{"formula": "corundum-type Ta₂Mg₄O₉", "xc": "MS2", "remark": "doubtful", "hole effective mass mh* harmonically averaged over directions [m_0]": 1.305}
{"formula": "chloranil (C₆Cl₄O₂)", "case": "at a pressure of 4.5 GPa", "xc": "r2SCAN+D3(BJ)", "hole effective mass mh* harmonically averaged over directions [m_0]": 1.558}
{"formula": "NbTlNa₂O₄", "sg": "I4̄2m", "case": "+2% biaxial (110) strain at constant perpendicular cell length", "xc": "mTASK", "hole effective mass mh* harmonically averaged over directions [m_0]": 2.426}
{"formula": "PbS2", "sg": "P63mc", "xc": "MVS", "hole effective mass mh* harmonically averaged over directions [m_0]": 0.850}
{"formula": "Mo₂S₂SeTe", "sg": "P3m1", "case": "-3% biaxial (0001) strain at constant perpendicular cell length", "xc": "r2SCAN+D3(BJ)", "hole effective mass mh* harmonically averaged over directions [m_0]": 1.292, "total energy per atom referenced to zero strain [meV atom⁻¹]": 29.87, "mean biaxial stress (tension positive) [GPa]": -8.234}
{"formula": "C₂₇H₂₂N₂O", "sg": "P1̄", "case": "at a pressure of 1 GPa", "xc": "r2SCAN+D3(BJ)", "hole effective mass mh* harmonically averaged over directions [m_0]": 2.402}
{"formula": "Na2LiSbSe4", "sg": "I-4", "case": "on the lattice of Na2LiPSe4", "xc": "DFT (PBEsol)", "hole effective mass mh* harmonically averaged over directions [m_0]": 0.782, "optical transition energy (median) [eV]": 4.361}
{"formula": "wurtzite ZnTe", "sg": "P6₃mc", "case": "+2% strain applied along the [112̄0] axis", "experiment": "unstrained ZnTe (phase not stated): hole mass = 0.6 m_e (300 K, zincblende and wurtzite not distinguished)", "xc": "GLLB-SC", "hole effective mass mh* harmonically averaged over directions [m_0]": 0.272}
{"formula": "CS₂", "sg": "P4₂/mnm", "xc": "r2SCAN+D3(BJ)", "remark": "doubtful", "hole effective mass mh* harmonically averaged over directions [m_0]": 0.985}
{"formula": "Zn4P6N12S", "sg": "I-43m", "case": "-3% uniaxial strain along [111]", "xc": "hybrid DFT (HSE06)", "remark": "doubtful", "hole effective mass mh* harmonically averaged over directions [m_0]": 1.878}
{"formula": "Zn₄O₃S", "sg": "I4̄2m", "xc": "optB88-vdW", "hole effective mass mh* harmonically averaged over directions [m_0]": 0.412}
{"formula": "InGeO₃", "sg": "P3̄1m", "xc": "PBEsol+D3", "hole effective mass mh* harmonically averaged over directions [m_0]": 0.824}
{"formula": "In₂CaGeO₆", "sg": "R3̄", "xc": "AK13", "remark": "doubtful", "hole effective mass mh* harmonically averaged over directions [m_0]": 3.418}
{"formula": "As₄SeO₇", "sg": "P1̄", "xc": "r2SCAN+D3(BJ)", "hole effective mass mh* harmonically averaged over directions [m_0]": 1.716}
{"formula": "Ba2Al2O5", "sg": "P4/mmm", "xc": "WC", "remark": "doubtful", "hole effective mass mh* harmonically averaged over directions [m_0]": 0.950}
{"formula": "In2Al4As3P3", "sg": "P3m1", "case": "-1.5% biaxial strain in the (0001) plane", "xc": "DFT (r2SCAN)", "hole effective mass mh* harmonically averaged over directions [m_0]": 0.297, "total energy per atom referenced to zero strain [meV atom⁻¹]": 5.622, "mean biaxial stress (tension positive) [GPa]": -2.606}
{"formula": "anatase TiO₂", "case": "+2.25% shear, axes [001] and [100]", "experiment": "unstrained TiO2 (anatase, I41/amd): hole mass = 0.8 m_e (298 K)", "xc": "GFN1-xTB (tight binding)", "remark": "doubtful", "hole effective mass mh* harmonically averaged over directions [m_0]": 1.225}
{"formula": "HgZnCd₄Se₆", "sg": "P1", "xc": "DFT (r2SCAN)", "hole effective mass mh* harmonically averaged over directions [m_0]": 0.197}
{"formula": "NiFr₂F₆", "sg": "Fm3̄m", "case": "biaxially strained by +0.75% in the (001) plane", "xc": "BEEF-vdW", "hole effective mass mh* harmonically averaged over directions [m_0]": 4.005}
{"formula": "scheelite-type VLuO₄", "sg": "I4₁/a", "case": "+1.6% strain applied along the [100] axis", "xc": "DFT (r2SCAN)", "remark": "doubtful", "hole effective mass mh* harmonically averaged over directions [m_0]": 2.062}
{"formula": "Ga4AlP5", "sg": "R3m", "case": "+2.4% biaxial strain in the (0001) plane", "xc": "DFT (r2SCAN)", "hole effective mass mh* harmonically averaged over directions [m_0]": 0.257}
{"formula": "AlGaCu₂O₄", "sg": "P3̄m1", "case": "biaxially strained by -0.8% in the (0001) plane", "xc": "DFT (PBEsol)", "remark": "doubtful: two programs disagree under PBEsol", "hole effective mass mh* harmonically averaged over directions [m_0]": 2.331, "mean biaxial stress (tension positive) [GPa]": -3.037}
{"formula": "Al₄Ga₄P₅As₃", "sg": "Pmm2", "xc": "DFT (PBEsol)", "hole effective mass mh* harmonically averaged over directions [m_0]": 0.235, "modulus of rigidity (Hill average) [GPa]": 46.04, "Young's modulus (Voigt–Reuss–Hill average) [GPa]": 116.0, "optical transition energy (median) [eV]": 4.278, "Hill-averaged Poisson ratio": 0.259}
{"formula": "CsHBr₂", "sg": "I4/mcm", "xc": "hybrid DFT (HSE06)", "remark": "doubtful", "hole effective mass mh* harmonically averaged over directions [m_0]": 1.393}
{"formula": "ZnInAgGeTe₄", "sg": "I4̄", "xc": "DFT (LDA)", "hole effective mass mh* harmonically averaged over directions [m_0]": 0.446}
{"formula": "SiO₂", "sg": "P6₃22", "case": "-0.8% strain applied along the [112̄0] axis", "xc": "DFT (PBEsol)", "hole effective mass mh* harmonically averaged over directions [m_0]": 1.666, "optical transition energy (median) [eV]": 12.85, "total energy per atom referenced to zero strain [meV atom⁻¹]": 0.356, "uniaxial stress (+ tensile, − compressive) [GPa]": -0.550}
{"formula": "C9H3F2NO2S", "sg": "C2/c", "xc": "DFT (LDA)", "remark": "doubtful", "hole effective mass mh* harmonically averaged over directions [m_0]": 4.180}
{"formula": "Mg₂ZnS₂Se", "sg": "C2", "xc": "DFT (PBEsol)", "hole effective mass mh* harmonically averaged over directions [m_0]": 0.426, "modulus of rigidity (Hill average) [GPa]": 39.82, "Young's modulus (Voigt–Reuss–Hill average) [GPa]": 100.8, "Hill-averaged Poisson ratio": 0.265, "isotropic aggregate VP [km/s]": 5.696}
{"formula": "GeSi5N8", "sg": "F-43m", "xc": "AM05", "hole effective mass mh* harmonically averaged over directions [m_0]": 0.760}
{"formula": "YLaO₃", "sg": "R3̄", "case": "+1.5% biaxial (112̄0) strain at constant perpendicular cell length", "xc": "DFT (PBEsol)", "remark": "doubtful", "hole effective mass mh* harmonically averaged over directions [m_0]": 1.517}
{"formula": "CsS₃", "sg": "P1̄", "xc": "DFT (PBEsol)", "hole effective mass mh* harmonically averaged over directions [m_0]": 1.985}
{"formula": "V₂Se₃SH₂", "sg": "Cm", "xc": "DFT (LDA)", "hole effective mass mh* harmonically averaged over directions [m_0]": 1.636}